Calculated properties

At the r²SCAN level, the 19 O atoms (those within 4 Å of the defect) at an O vacancy holding one H (charge -1; as H on metal; the missing O was bonded to 1 In, 1 Ga and 2 Zn; nearest metals Ga at 1.5 Å, In at 1.9 Å, Zn at 2.2 Å, In at 3.0 Å and In at 3.6 Å) in amorphous In-Ga-Zn oxide (In:Ga:Zn = 2:1:2) (remark: not checked against measurements; a learned potential made the glass; metals trap two of the electrons, and in HSE06 such forms are almost never as stable as charge +1; without the cell's charged background, about 0.2 eV higher per unit of positive charge) shows an average initial-state O 1s core-level binding energy shift relative to the same atoms in the defect-free structure of -0.12 eV. According to r2SCAN ΔSCF on HSE06 geometries, an O atom (bonded to 2 Si at 1.60 to 1.61 Å with an angle of 142°; 6.7 Å into the amorphous SiO2 from the interface) in a stack of monoclinic-phase (001) HfO2 on top of a-SiO2 (remark: atoms' shifts narrowly missed their lab check; one small model of the interface; includes this model's interface dipole) has an O 1s CLS vs. the average BE in the m-HfO2 interior of 1.82 eV. According to r2SCAN-D4//ωB97X-D3(BJ), the gas-phase dissociative ionization e⁻ + WCl5(NCO) → WCl4(NCO)⁺ + Cl + 2 e⁻ (remark: not checked against measurements) has a thermochemical reaction threshold ΔE(0 K) of 10.64 eV. At the scalar-relativistic ωB97M-V level, an isolated pair of neutral Ga and Mo atoms (lowest electronic state found, spin-unrestricted) (remark: unlike r2SCAN's) shows a difference between the numbers of majority- and minority-spin electrons at 1.3 Å of 1. At the r2SCAN ΔSCF on r2SCAN+rVV10 geometries level, a C atom (in C5H7O2; bonded to O and 2 C; one of 2 alike) of reacted acetylacetone (enol) (split into C5H7O2 (on Al) and H (on O)) on clean (0001) face of Al2O3 in the alpha phase (adsorbed at a surface density of 0.73 × 10¹⁴ per cm²) (remark: not checked against measurements; other products may be lower; less sure, as electrons probably drifted into a level that the hole pulls down) shows a ΔBE(C 1s) vs. C bound to O and 2 C in Hacac(g), with bonds of 1.31, 1.38 and 1.49 Å to heavy atoms of -0.34 eV and a final-state (screening) part of the C 1s shift (relative to C bonded to O and 2 C in gaseous Hacac, 1.31, 1.38 and 1.49 Å from its heavy neighbours) of -1.16 eV. According to RPBE ΔSCF on r2SCAN+rVV10 geometries, an O atom (bonded to H and O) of intact adsorbed H2O2 on bare RuAl (110) substrate (adsorbed at a surface density of 1.00 × 10¹⁴ per cm²) (remark: not checked against measurements; at best metastable, as a reacted form is lower) has an O 1s XPS chemical shift with respect to O bonded to H and O in H2O2 gas, with the work function of the surface before adsorption added of -4.68 eV. At the optB88-vdW//rev-vdW-DF2 level, the reaction CN* → C* + N* on Cu(111) (remark: the same calculation in rev-vdW-DF2 missed its lab check; the surface itself rearranges) shows an energy barrier for the surface reaction from the adsorbed initial state of 3.92 eV. According to optB86b-vdW on r2SCAN geometries, a lithium atom occupying a silicon lattice site in Si2 Ti1 [Fddd, no. 70] (remark: not checked against measurements) has a defect formation energy of dissolved Li, chemical potentials fixed by bulk Li and bulk Si of 1.49 eV.